| Formula | Space group | Case | Method | Remark | Result |
|---|---|---|---|---|---|
| hexagonal SiC | P6₃mc | phosphorus replacing carbon at the silicon-core 30° Shockley partial basal dislocation, 4H polytype, Burgers vector 1/3⟨1-100⟩, line along ⟨11-20⟩, glide plane (0001), core structure: glide set, with its core atoms paired along the line, one defect per 12.3 Å of line | HSE06 on r2SCAN geometries | the same calculation in r2SCAN missed its lab check in Si | binding energy to the dislocation (positive if they attract, charge +1) 0.97 eV |
| cubic InP | F-43m | Cu_In at the In core of the 90° Shockley partial dislocation, Burgers vector 1/6⟨112⟩, line along ⟨110⟩, glide plane (111), core structure: glide set, with the double-period reconstruction, one defect per 16.7 Å of line | r2SCAN | this method missed its lab check in Si | binding energy to the dislocation (positive if they attract, Fermi level 0.54 eV above the valence band) 1.48 eV; binding energy to the dislocation (positive if they attract, Fermi level 1.03 eV above the valence band) 0.37 eV |
| cubic GaAs | F-43m | substitutional Si on the Ga site at the Ga core of the undissociated 60° dislocation, Burgers vector 1/2⟨110⟩, line along ⟨110⟩, glide plane (111), core structure: glide set, with a 5/7 ring and a single period, one defect per 16.0 Å of line | r2SCAN | this method missed its lab check in Si; includes the potential of a charged line, which depends on the cell | binding energy to the dislocation (positive if they attract, Fermi level at mid-gap, charge -1 at the core and +1 in the bulk) 0.48 eV; binding energy to the dislocation (positive if they attract, charge +1) 0.40 eV |
| GaP | F-43m | In on Ga's site at the P core of the Lomer edge dislocation, Burgers vector 1/2⟨110⟩, line along ⟨110⟩, glide plane (001), core structure: 5/7 ring, one defect per 15.4 Å of line | r2SCAN | this method missed its lab check in Si; the crystal between the cell's cores is strongly sheared | binding energy to the dislocation (positive if they attract, Fermi level 0.34 eV above the valence band) 0.66 eV; binding energy to the dislocation (positive if they attract, Fermi level 1.14 eV above the valence band) 0.66 eV |
| Si | Fd-3m | interstitial La at the perfect 60° dislocation, Burgers vector 1/2⟨110⟩, line along ⟨110⟩, glide plane (111), core structure: glide set, with a 5/7 ring and its core atoms paired along the line, one defect per 15.4 Å of line | HSE06 on r2SCAN geometries | the same calculation in r2SCAN missed its lab check | binding energy to the dislocation (positive if they attract, Fermi level 0.23 eV above the valence band) 4.34 eV; binding energy to the dislocation (positive if they attract, Fermi level 0.73 eV above the valence band) 4.11 eV |
| cubic Ta | Im-3m | Au_Ta at the 1/2⟨111⟩ screw dislocation, Burgers vector 1/2⟨111⟩, line along ⟨111⟩, one defect per 8.5 Å of line | PBEsol | the same calculation in r2SCAN missed its lab check; only the best place tried, as it's hardly bound or is repelled | binding energy to the dislocation (positive if they attract) -0.10 eV |